Computed values

Calculations on an O₂Si-back-bonded Si dangling bond near the SiO₂/Si(110) interface (1.4 Å into the amorphous SiO2 from interface 1, total charge 0, reaction: Si-H + NH3 → Si-NH2 + H2) with HSE06 hybrid DFT (remark: one path at one site in one model; an end point may not be fully relaxed; more than one step, with one saddle converged; not checked against measurements) yield a reverse activation energy of 2.04 eV.